Formula, Space group, System, Theory, Remark, Surface energy [J/m²]
VMoFe2, P4/mmm, "(110) slab, 7.7 Å film", SCAN+rVV10, doubtful: it includes the strain energy of another functional's geometry, 3.42